Simulation summary

## MgCuGa (P-62m)
r2SCAN meta-GGA results
filled d-band upper edge position: -2.74 eV